DFT-PBEsol predicts that a (001) film of SiO2 (about 9 Å thick) has an ionisation energy of 8.07 eV.